compound & symmetry & case & functional & remark & formation energy [eV/atom] & observed \\
\hline
tetragonal Pt$_{3}$SrB & P4mm & - & PET-OMat-S (machine-learned potential) & - & -0.6 & - \\
hexagonal CuTlSe & P6$_{3}$/mmc & - & RPA@r2SCAN & doubtful: it includes the strain energy of another functional's geometry & -0.3 & CuTlSe (P4/nmm): formation enthalpy -80.5 kJ/mol (298 K, EMF) \\
orthorhombic Al$_{2}$GaIn$_{3}$As$_{6}$ & C222 & - & DFT (PBEsol) & - & -0.3 & - \\
rhombohedral Ga$_{5}$As$_{2}$Sb$_{3}$ & R3m & - & r2SCAN+D3(BJ) & doubtful: it includes the strain energy of another functional's geometry & -0.3 & - \\
monoclinic Tl$_{4}$AsP$_{3}$S$_{8}$Se$_{8}$ & C2 & - & PET-OMat-S (machine-learned potential) & - & -0.1 & - \\
monoclinic Bi$_{4}$Lu$_{2}$O$_{9}$ & C2/m & - & MACE-MPA-0 (machine-learned potential) & - & -2.1 & - \\
orthorhombic Co$_{3}$PtSi$_{8}$ & Cmmm & - & SevenNet-0 (machine-learned potential) & - & -0.5 & - \\
tetragonal Zn$_{2}$GeVAs$_{4}$ & I-42m & - & mBEEF & not the ground state; doubtful: it includes the strain energy of another functional's geometry & -0.1 & - \\
tetragonal AlGaInTe$_{4}$ & P-42$_{1}$m & P-4 order with 33% unlike pairs & DFT (PBEsol) & - & -0.2 & - \\
orthorhombic NiPtRhOs & Pmmm & - & r2SCAN meta-GGA & - & 0.2 & - \\
hexagonal InTe$_{2}$ & P6$_{3}$/mmc & - & MS-B86bl & doubtful: it includes the strain energy of another functional's geometry & 0.0 & - \\
tetragonal PtBaRb$_{2}$O$_{4}$ & I-4m2 & - & r2SCAN meta-GGA & doubtful: a missing or small moment may come from starting with too little spin, or none & -1.6 & - \\
trigonal TlGeS$_{3}$ & P-31m & - & r2SCAN+rVV10 & - & -0.3 & - \\
tetragonal TaTl$_{2}$SCl$_{5}$ & I4mm & - & HSE06 hybrid DFT & - & -1.2 & - \\
orthorhombic In$_{2}$CuAgS$_{4}$ & Ama2 & - & DFT (PBEsol) & - & -0.4 & - \\
rhombohedral Ni$_{3}$PtCa$_{2}$ & R-3m & - & vdW-DF-cx & - & -0.4 & - \\